DFT results

NaAgZnSnS4 (I-4) | DFT (LDA) | mixing enthalpy with respect to I-42m Ag2ZnSnS4 and I-42m Na2ZnSnS4 0.918 meV/atom | Voigt–Reuss–Hill shear modulus 14.97 GPa | E_Hill 41.24 GPa | maximum zone-centre phonon frequency ω_max of the modelled cell 345.2 cm⁻¹ | Hill-averaged Poisson ratio 0.377 | speed of sound (longitudinal, polycrystalline) 4.338 km s⁻¹